Calculated properties

1. AlGaScN3 [Cmc21, orthorhombic], neutral missing nitrogen atom (next to 2 Al and 2 Ga), 24-atom supercell, referenced to the pure elements: DFT (r2SCAN) E_f 4.72 eV
2. AlNbTiN [P-6m2, hexagonal], neutral missing titanium atom, 32-atom supercell, referenced to the pure elements: DFT (PBEsol) E_f 3.26 eV
3. Mg15Si [P-6m2, hexagonal], neutral nitrogen interstitial defect, 48-site supercell, μ_Si at the Si-rich limit: TM (remark: doubtful: it includes the strain energy of another functional's geometry) E_f -1.36 eV
4. cubic perovskite MnCsCl3, neutral missing manganese atom, 40-atom supercell, referenced to the pure elements: DFT (PBEsol) E_f 1.49 eV